{"compound": "Y2PtSi3", "space_group": "Imm2", "method": "r²SCAN", "density of states at the Fermi level [per eV per atom]": 0.40}
{"compound": "Tl4MnPu3O12", "space_group": "Im-3m", "method": "HSE", "calculated band gap [eV]": 1.56}